{"formula": "LiPdGa2", "sg": "Fm-3m, no. 225", "case": "(1 1 0) facet, 8.8 Å thick", "xc": "PBE", "mean distance to the nearest neighbour [Å]": 2.644, "distance between the film's outermost nuclei [Å]": 8.261, "shortest distance between two atoms [Å]": 2.518}
{"formula": "NiO8ICl", "sg": "R3, no. 146", "case": "atomically thin sheet, 1-layer", "xc": "LDA", "remark": "doubtful", "electron effective mass [electron masses]": 4.87}
{"formula": "ZnBi", "sg": "Pbca, no. 61", "case": "(0 1 0) facet, 7.9 Å thick", "xc": "PBEsol", "ionization energy [eV]": 4.3}
{"formula": "ZnGeN2", "sg": "R3m, no. 160", "case": "(11-20) facet, 4.8 Å thick", "xc": "PBEsol", "mean distance to the nearest neighbour [Å]": 1.837, "distance between the film's outermost nuclei [Å]": 3.599, "shortest distance between two atoms [Å]": 1.765}
{"formula": "YSc4N5", "sg": "R-3m, no. 166", "case": "C incorporated on the N sublattice (CN) (site 2 of 3), 1 of 15 replaced", "xc": "PBE", "remark": "doubtful", "net spin moment of the cell [μB]": 0.195, "largest spin moment on one atom [μB]": 0.059}
{"formula": "Ga2Al3Sb5", "sg": "Cm, no. 8", "xc": "PET-OMat-S (machine-learned potential)", "volume [Å³ per atom]": 30}
{"formula": "InP", "case": "(110) film, about 8 Å thick", "xc": "r2SCAN", "electron affinity [eV]": 3.9}
{"formula": "C49-TiSi2", "case": "(0 0 1) facet, 8.9 Å thick", "xc": "LDA", "density of states within about 0.2 eV of the Fermi level [states/eV per atom]": 0.353}